First-principles data

When InSbTe3 (P21/m) is calculated with r²SCAN+rVV10, the elastic constant (C11) is 59.8 GPa, the elastic constant (C12) is 26.8 GPa, the elastic constant (C13) is 15.8 GPa, the elastic constant (C22) is 67.4 GPa, the elastic constant (C23) is 18.2 GPa and the elastic constant (C33) is 36.8 GPa. When YGaGe (Cc) is calculated with r²SCAN, the states at the Fermi level per eV per atom of its element (Y 4d) is 0.15, the states at the Fermi level per eV per atom of its element (Ga 4s) is 0.026, the states at the Fermi level per eV per atom of its element (Ga 4p) is 0.058, the states at the Fermi level per eV per atom of its element (Ge 4s) is 0.023 and the states at the Fermi level per eV per atom of its element (Ge 4p) is 0.047. When Ag3Sb2F18 (P21/c) is calculated with r²SCAN+rVV10, the energy of formation is -1.89 eV per atom. We ran r²SCAN+rVV10 shifted to the HSE06 gap on neptunium(III) bromide (NpBr3) (P63/m) and found that its refractive index at long wavelengths is 2.03, its electronic permittivity is 4.12, its refractive index at 589 nm is 2.08, its birefringence at long wavelengths is 0.054, its birefringence at 589 nm is 0.060 and its Abbe number is 30. We ran r²SCAN on Ca3Cu5Ga6 (Pmmn) and found that its mean Bader charge (Ca) is 1.36 e, its mean Bader charge (Cu) is -0.51 e and its mean Bader charge (Ga) is -0.25 e. We ran r²SCAN on Ag2CuAlS4 (I-4) and found that its field gradient Vzz (Cu) is 0.43 ×10²¹ V/m², its field gradient's asymmetry (Cu) is 0.00, its quadrupole coupling size (Cu) is 2.27 MHz, its highest NQR line (Cu) is 1.14 MHz, its field gradient Vzz (Al) is -0.16 ×10²¹ V/m² and its field gradient's asymmetry (Al) is 0.00. We ran r²SCAN on MgRu2O6 (P42/mnm) and found that its gap slope with pressure is -7.8 meV/GPa, its calculated gap slope with log volume is 1.56 eV, its calculated least direct gap slope with log volume is 2.00 eV, its log moment slope with log volume is 0.57 and its hydrostatic bulk modulus is 201 GPa. We ran r²SCAN+rVV10 on C9H14AgN3O5 (P-1) and found that its electron mass (at 3° from [11−1]) is 6.2 m_e. We ran r²SCAN on BaAg4Si2 (Cmmm) and found that its reflectance (450 nm) is 46 %, its reflectance (550 nm) is 52 %, its reflectance (633 nm) is 51 % and its reflectance (650 nm) is 51 %. We ran r²SCAN on Zr6Ir7Ga16 (Fm-3m) and found that its volume is 16.2 Å³ per atom. When HfVCAs (P-3m1) is calculated with r²SCAN, the calculated band gap is 0.00 eV. We ran r²SCAN on SrAuSi (P213) and found that its wavelength (dip in reflectance) is 570 nm and its reflectance (dip in reflectance) is 41 %. When Pd2MnSi (Cmcm) is calculated with r²SCAN+SOC, the magnetic anisotropy constant is 0.33 MJ/m³, the magnetic anisotropy energy is 0.12 meV per magnetic atom, the magnetic anisotropy field is 0.98 T, the magnetic hardness parameter is 0.76, the bound on the energy product is 145 kJ/m³ and the spin magnetisation is 0.85 T. When Ba2ZnSnTe5 (Cmc21) is calculated with r²SCAN+rVV10, the states at the Fermi level is 0.19 per eV per atom. When La2InGaO6 (P21/c) is calculated with r²SCAN, the elastic constant (C44) is 90.5 GPa, the elastic constant (C55) is 77.0 GPa, the elastic constant (C66) is 67.3 GPa, the elastic constant (C15) is 1.6 GPa, the elastic constant (C25) is 8.2 GPa and the elastic constant (C35) is -12.2 GPa. When MgMnF4 (C2/c) is calculated with r²SCAN+U, the log moment slope with log volume is 0.03 and the hydrostatic bulk modulus is 83.0 GPa.